Simulation summary

We ran r2SCAN+rVV10 on a single Ag adatom on W(110) under 3% of biaxial tension and found that its distance to the nearest W atom (at its lowest site) is 2.72 Å, its height above the clean surface's outermost atom (at its lowest site) is 2.12 Å, its Bader charge (at its lowest site) is -0.23 e and its magnitude of its Hirshfeld spin moment (at its lowest site) is 0.00 μB.

When thermal ALD of NiAl on Al-terminated NiAl(100) from Ni(iPr-dad)2, then AlH(CH3)2 (doses: 10 Pa for 2 s then 100 Pa for 10 s, with 5 s purges, iPr-dad: 1,4-diisopropyl-1,4-diazabutadiene) is calculated with a mean-field microkinetic model on optB88-vdW//rev-vdW-DF2 (worse than guessing on published processes) (remark: this model missed its lab check; the model has no sink for the precursor's carbon, so any that stays limits growth; the cycles deposit an excess of the co-reactant's metal, with solid C favoured; the co-reactant alone keeps depositing its own metal), the net Al growth per cycle (400 °C) is 350000 atoms/nm² and the net Ni growth per cycle (400 °C) is 0.00 atoms/nm².

We ran GGA-PBEsol on osmium at the coincidence-lattice interface of copper (111) with the (0001) face of β-phase Si<sub>3</sub>N<sub>4</sub> (area per solute 0.50 nm², supercell with 9:1 surface cells, rotation angle 0°, in-plane strains in Si<sub>3</sub>N<sub>4</sub> of -0.3% and -0.3%) (remark: the same calculation in r2SCAN missed its lab check; an idealized interface, with no sites tried inside the Si3N4; the conductor would break within itself first; the fracture surfaces are metastable) and found that its Rice-Wang change in the work of separation per solute atom (negative if embrittling) (solute on the Cu fracture surface) is 0.47 eV.

When the reaction (Cp)* → cyclo[CCHCHCHCH]* + H* on Si-terminated NiSi2(111) precovered with 5.2 CH3 per nm² (1.15 nm² of surface per periodic cell) is calculated with rev-vdW-DF2 (remark: not checked against measurements), the reaction energy (each species adsorbed separately) is 0.02 eV.

When Cl_O in amorphous In-Ga-Zn-O (In:Ga:Zn = 1:3:6) (first shell of the O site before the defect is introduced: Ga at 1.82 Å, Zn at 1.87 and 1.94 Å) is calculated with DD-PBE0 (remark: a learned potential made the glass; not checked against measurements; one site in one model), the Fermi level, counted upwards from the conduction band minimum, at which the ion takes two electrons and parts into a neutral O vacancy and a distant ion (charge +1) is -0.75 eV.

We ran r²SCAN on a Be dopant on a Ga site in β-Ga<sub>2</sub>O<sub>3</sub> (on Ga bonded to 4 O at 1.84 Å on average, magnetization 1 μB per cell at charge 0 and 0 μB per cell at charge -1) (remark: this method missed its lab check) and found that its transition level above valence band (0/-1) is 0.40 eV and its transition level below conduction band (0/-1) is 2.62 eV.

When Ir on Zn's site in MgZnO2 in Pmc21 (an ordered alloy) is calculated with r²SCAN, the distance from the Ir atom to its nearest neighbour, O (charge 0) is 2.06 Å and the displacement of the Ir atom from the lattice site (charge 0) is 0.27 Å.

When the CH<sub>3</sub>CH<sub>2</sub>I adsorbate on Rh(111) precovered with acetylacetonate (acac) at an areal density of 1.9 nm⁻² (1.57 nm² cell, acac: acetylacetonate) is calculated with r2SCAN+rVV10//rev-vdW-DF2 (remark: the same calculation in rev-vdW-DF2 missed its lab check on clean surfaces; the slab's lower magnetic state isn't used), the adsorption energy (negative if bound) is -1.34 eV.

When wurtzite AlN with In on 8.33% of the cation sites and Gd on 8.33% of the cation sites (stress-free, one quasi-random Al40In4Gd4N48 cell, single domain) is calculated with r2SCAN+rVV10 (remark: this method missed its lab check), the piezoelectric constant d33 is 6.4 pm/V, the piezoelectric constant d31 is -2.8 pm/V, the piezoelectric constant d15 is -4.0 pm/V and the piezoelectric constant d33,f of a clamped film (along c) is 4.50 pm/V.

When CCHCHCHC adsorbed on Si-terminated TiSi(210) (axes b < c < a) is calculated with r2SCAN+rVV10//rev-vdW-DF2 (remark: the same calculation in rev-vdW-DF2 missed its lab check), the formation energy (against CH4(g) and H2(g)) is 6.71 eV.

We ran r2SCAN+rVV10 on the band of the Hf-Cl stretch of Cl bonded to Hf (the lower in wavenumber of 2 such; one mode per cell) at the reacting site after the step Ta-O-H* + HfCl4 → Ta-O-HfCl3* + HCl (earlier: TaCl5 binds at O-H and loses Cl as HCl, then H2O replaces the grafted group's Cl with OH, releasing HCl (four times)) on alpha-cristobalite SiO<sub>2</sub> (101) surface carrying 4.9 × 10¹⁴ single silanols/cm² (cell covering 1.6 square nanometres) (remark: the product may have lower forms) and found that its mean length of the stretching bonds is 2.417 Å and its Cartesian force constant between the bond's two atoms (along the bond) is 8.9 eV/Å².

When the reaction Si-H + HBr → Si-Br + H2 of one molecule with one Si-H bond in silicon-rich amorphous SiN:H containing 13 at.% hydrogen (modeled as Si<sub>52</sub>N<sub>56</sub>H<sub>16</sub>) (H bound to 1 Si is displaced from Si with 2 H and 2 N ligands, at a single representative 1.49 Å bond) is calculated with r2SCAN+rVV10 (remark: this method missed its lab check on reaction energies; the glass is a bond-switching model), the reaction energy (from the free gas and the empty glass, with the by-product removed to the gas, negative if favourable) is -0.46 eV.

We ran r2SCAN molecular dynamics on the recoil ejection of HfCl from the surface of monoclinic HfO<sub>2</sub>(-111), bare before 3.1 nm⁻² of HCl was added (simulated at 0 K in a 1.31 nm² cell, one trajectory: HfCl (5 Hf-O bonds to the surface, Hf 2.47 Å below the highest atom) kicked as a whole along the outward normal with 25.35 eV, the departing fragment being the kicked atoms plus any ligands held on them, less any that have broken away) and found that its magnetic moment within the departing fragment's atomic spheres (at 98.8 fs) is 0.00 μB, its magnetic moment within the departing fragment's atomic spheres (at 119.8 fs) is 0.00 μB, its magnetic moment within the departing fragment's atomic spheres (at 143.8 fs) is 0.00 μB, its magnetic moment within the departing fragment's atomic spheres (at 173.8 fs) is 0.00 μB, its magnetic moment within the departing fragment's atomic spheres (at 205.3 fs) is 0.00 μB and its magnetic moment within the departing fragment's atomic spheres (at 238.3 fs) is 0.00 μB.

When a Pca2_1 Hf<sub>0.5</sub>Zr<sub>0.5</sub>O<sub>2</sub>(111) ferroelectric capacitor with Pt(111) electrodes under short-circuit boundary conditions (6 cation planes thick, ordered alloy, fcc Pt strained to fit the film, abrupt single-domain model, polarization counted from cubic fluorite, with Al in place of all the outermost cations and 1/2 O removed for each outermost cation at its top interface) is calculated with r2SCAN+rVV10 (remark: not checked against measurements; an electrode reconstructed; such voltages were far off in lab checks, mostly with the wrong sign), the built-in voltage (top electron barrier minus bottom, at zero displacement field) is 0.25 V.

We ran HSE06 on r2SCAN geometries on an O atom (bonded to 1 In, 1 Ga and 1 Zn; 2.72 Å from the defect) at an O vacancy holding one H (charge -1; as H on metal; the missing O was bonded to 1 Ga and 2 Zn; nearest metals Zn at 1.6 Å, Ga at 1.7 Å, Zn at 2.1 Å, Zn at 3.2 Å and Ga at 3.3 Å) in In-Ga-Zn oxide (amorphous, 1:1:2 metal atomic ratio) (remark: such values missed their lab check; a learned potential made the glass; it may ionize in a larger cell; metals trap two of the electrons, and in HSE06 such forms are almost never as stable as charge +1) and found that its quadrupole coupling C_Q of ¹⁷O is 5.97 MHz.

When a Ca dopant on an Al site paired with a missing Al atom in corundum (Al<sub>2</sub>O<sub>3</sub>) (in the q = -2 charge state) is calculated with r²SCAN, the Bader charge of O (one atom 4.3 Å from the defect's centre) is -1.64 e, the Bader charge of O (one atom 4.5 Å from the defect's centre) is -1.64 e, the Bader charge of O (one atom 4.6 Å from the defect's centre) is -1.64 e and the Bader charge of Al (one atom 5.0 Å from the defect's centre) is 2.50 e.

When an O atom (of a hydroxyl; neighbours Zn at 1.96 Å (which has 5 O), Zn at 2.02 Å (4 O), Zn at 2.03 Å (4 O); H at 0.968 Å; 0.97 Å from the defect) at interstitial H (charge +1; as a hydroxyl; nearest metals Zn at 2.5 Å, Zn at 2.6 Å, Zn at 2.6 Å, Zn at 2.7 Å and Zn at 2.9 Å) in amorphous In-Zn oxide (In:Zn = 1:2) is calculated with LAK with a full core hole on r2SCAN geometries (remark: such values missed their lab check; a learned potential made the glass), the shift of the onset of the O K-edge absorption (relative to the same atom without the defect) is 1.55 eV and the shift of the centroid of the O K-edge absorption (relative to the same atom without the defect) is 0.74 eV.

We ran RPBE on V<sub>2</sub>AlC in P6<sub>3</sub>/mmc (MAX phase, [2-1-10] uniaxial tension, transverse stresses relaxed) and found that its true tensile stress (at 15% tensile strain) is 26.4 GPa and its true tensile stress (at 17.5% tensile strain) is 28.1 GPa.

We ran r²SCAN on cleavage fracture on a (100) plane decorated with Cr_Cu substitutional defects in Cu in Fm-3m (Cr coverage 3.92 atoms nm⁻² or 1 per 4 primitive 1×1 cells, no net cell charge, cleavage through a 1.79 Å interlayer gap) (remark: not checked against measurements) and found that its change in the rigid work of separation per Cr atom (from the pure crystal's) is -0.02 eV, its peak traction (in rigid separation) is 23.1 GPa and its relative change in the peak traction (from the pure crystal's) is -1.8 %.

When the gas-phase protolysis NbH3Cp2 + HI → NbH2Cp2I + H2 is calculated with ωB97M-V//ωB97X-D3(BJ), the Eckart tunneling factor at the highest transition state (100 °C) is 1.1, the Eckart tunneling factor at the highest transition state (200 °C) is 1.1, the Eckart tunneling factor at the highest transition state (300 °C) is 1.1 and the Eckart tunneling factor at the highest transition state (400 °C) is 1.

When the reaction CH3CH(CH3)NCHCNC(CH3)CH3* → CH3CH(CH2)NCHCNC(CH3)CH3* + H* on Co/Si-terminated CoSi2(110) is calculated with optB88-vdW//rev-vdW-DF2 (remark: not checked against measurements), the reaction energy (each species adsorbed separately) is 0.23 eV.

When H<sub>3</sub>PO<sub>4</sub>-mediated Zn–Se bond scission in the ZnSe model cluster Zn(OH)(H<sub>2</sub>O)<sub>2</sub>-SeH in water (3 additional explicit water molecules, 1 M etchant, pathway in which the metal first binds the incoming group) is calculated with PBE0-D3(BJ)/SMD//B3LYP-D4 (remark: this method missed its lab check; includes the metal's uptake of water; the metal may hold too few waters), the Gibbs energy of the reactant complex relative to the separated reactants (25 °C) is -49.4 kJ/mol, the Gibbs energy of the first transition state relative to the separated reactants (Zn-O forms, 25 °C) is -27.7 kJ/mol, the Gibbs energy of the intermediate relative to the separated reactants (with the bond whole and a new group other than water on the metal, 25 °C) is -64.7 kJ/mol, the Gibbs energy of the second transition state relative to the separated reactants (Zn-Se breaks, 25 °C) is -6.9 kJ/mol and the Gibbs energy of the product complex relative to the separated reactants (25 °C) is -18.3 kJ/mol.

When the reaction 1/2 Cl2(g) → Cl(surface) on rearranged form of bare β-Si3N4(0001), after adsorbing 5.3 Cl per nm² (1.50 nm² cell) is calculated with r2SCAN+rVV10 (remark: not checked against measurements; a rebuilt layer, which a real surface needn't reach; its edge-sharing tetrahedra may be unusually reactive), the mean reaction energy (from zero up to this coverage) is -2.43 eV and the mean reaction energy (from 4.0 per nm² up to this coverage) is -2.17 eV.

When Nb migration by the vacancy mechanism in RhSi in Pnma (on Rh's site, paired with a vacancy of Rh, axes b < a < c) is calculated with r²SCAN (remark: not checked against measurements; an upper bound; activation energies built on it missed their lab check), the migration barrier (along [010]) is 2.83 eV, the upper bound on the migration barrier (in all three dimensions) is 3.06 eV and the top of the highest hop in which the guest moves (above the lowest guest-vacancy pair) is 1.84 eV.